Calculated properties

When the (010) face of Cd2HgTe3 [Imm2] (film 20.7 angstroms in thickness) is calculated with r²SCAN+D3(BJ)-ATM, the E_vac − E_CBM is 4.3 eV.

We ran r²SCAN on the (0001) surface of Fr2RbSb [P63/mmc] (6.0 Å film) and found that its E_vac − E_CBM is 1.4 eV.

When an isolated sheet of Hf3TiS3Se5 [Pm] (1 monolayer) is calculated with HSE06+D3(BJ), the E_vac − E_CBM is 5.1 eV.

We ran WC on the (100) face of AlSiP3 [Pnma] (film 8.8 angstroms in thickness) (remark: doubtful: the cells may differ in a second way, such as a distortion that only some of them made, so their differences needn't come from the stated change) and found that its E_vac − E_CBM is 4.3 eV.

When an isolated sheet of WMoS3Se is calculated with r²SCAN (remark: doubtful), the E_vac − E_CBM is 4.4 eV.

We ran HSE06@PBE on the (11-20) face of AgF2H [R-3m] (film 7.4 angstroms in thickness) and found that its E_vac − E_CBM is 3.8 eV.

We ran r²SCAN+rVV10 on the (110) face of MgZrNi2Bi2 [I-42d] (film 10.9 angstroms in thickness) and found that its E_vac − E_CBM is 4.0 eV.

We ran r²SCAN on a neutral Cl monovacancy in a sheet of palladium(II) chloride (simulation box of 36 atoms) and found that its E_vac − E_CBM is 5.6 eV.

When an isolated sheet of ordered Sn0.5Ge0.5Se [P21/m] (2-layer) is calculated with r²SCAN, the E_vac − E_CBM is 3.5 eV.

When the (010) surface of Y2ScIn3Se6 [C2/m] (12.0 Å film) is calculated with MS1, the E_vac − E_CBM is 2.9 eV.

When the (010) face of CsH2I [Pmmn] (film 11.1 angstroms in thickness) is calculated with HSE, the E_vac − E_CBM is 0.9 eV.

When the (010) face of NaTmS2O8 [P21/m] (film 6.9 angstroms in thickness) is calculated with HSE, the E_vac − E_CBM is 4.0 eV.

When the (010) face of ZrPdGe [P21/m] (film 3.9 angstroms in thickness) is calculated with GGA-PBEsol, the E_vac − E_CBM is 4.4 eV.

When the (100) face of ordered In0.5Al0.5S [I4/mcm] (film 3.9 angstroms in thickness) is calculated with SCAN+rVV10, the E_vac − E_CBM is 5.3 eV.

We ran GGA-PBEsol on the (010) surface of Sc5AlN6 [Cmmm] (19.8 Å film) and found that its E_vac − E_CBM is 3.4 eV.

Experimentally, Al2O3 (phase not stated) has an electron affinity of 1 eV. We ran rVV10 on the (010) face of alumina [P21/c] (film 12.0 angstroms in thickness) and found that its E_vac − E_CBM is 4.2 eV.

We ran GGA-PBEsol on the (001) face of lanthanum vanadate [I41/a] (film 5.9 angstroms in thickness) and found that its E_vac − E_CBM is 3.5 eV.

When the (100) surface of KAg2PSe4 [I-42m] (6.8 Å film) is calculated with HSE, the E_vac − E_CBM is 3.1 eV.

We ran SG4 on the (001) face of Bi2Te2Se [P21/m] (film 11.9 angstroms in thickness) and found that its E_vac − E_CBM is 3.8 eV.

We ran TM on an isolated sheet of WMoS2Te2 [Pm] (1 monolayer) and found that its E_vac − E_CBM is 3.7 eV.

When the (010) face of thallium fluoride [Pmmn] (film 17.8 angstroms in thickness) is calculated with MS1, the E_vac − E_CBM is 2.3 eV.

When the (010) face of ordered Cs0.2Rb0.8F [C2/m] (film 6.0 angstroms in thickness) is calculated with HSE, the E_vac − E_CBM is 0.8 eV.

We ran HSE on the (110) face of nickel molybdate [Cmcm] (film 4.7 angstroms in thickness) and found that its E_vac − E_CBM is 5.2 eV.

When the (001) face of Ba3SnCl2 [Immm] (film 13.7 angstroms in thickness) is calculated with MS-B86bl, the E_vac − E_CBM is 1.1 eV.

We ran LDA on the (010) face of SrCF [C2/m] (film 6.1 angstroms in thickness) and found that its E_vac − E_CBM is 1.0 eV.

When the (100) face of Mg2Cd3S3Se2 [Imm2] (film 6.2 angstroms in thickness) is calculated with SG4, the E_vac − E_CBM is 3.7 eV.

When a sheet of Ti2Pt3Se10 [C2/m] (2 layers) is calculated with HSE06+D3(BJ), the E_vac − E_CBM is 4.8 eV.

We ran GGA-PBEsol on the (010) face of K2HSBr [P21/m] (film 9.6 angstroms in thickness) and found that its E_vac − E_CBM is 1.7 eV.

When the (10-10) face of BaTlSb [P63mc] (film 16.7 angstroms in thickness) is calculated with rMS-RPBEl, the E_vac − E_CBM is 2.5 eV.

We ran GGA-PBEsol on the (001) surface of Na5GaGe2 [P21/m] (8.1 Å film) and found that its E_vac − E_CBM is 2.5 eV.

We ran TPSS on the (11-20) face of Al2BP2As [P3m1] (film 7.4 angstroms in thickness) and found that its E_vac − E_CBM is 4.4 eV.

We ran HISS on the (010) face of ordered AlP0.6As0.4 [Cm] (film 5.9 angstroms in thickness) and found that its E_vac − E_CBM is 4.9 eV.